First-principles data

Compound & Case & Method & Remark & ¹⁷O QCC (C_Q) [MHz] \\
\hline
InGaZnO₄ (amorphous) & O atom (bonded to 1 In and 3 Ga; to 1 In and 2 Ga without the defect; 3.41 Å from the defect) at an O vacancy (charge 0; the missing O was bonded to 1 In, 1 Ga and 2 Zn; nearest metals In at 1.7 Å, Ga at 1.7 Å, Zn at 2.4 Å, Zn at 2.8 Å and In at 3.6 Å) & HSE06 on r2SCAN geometries & such values missed their lab check; a learned potential made the glass & 2.10 \\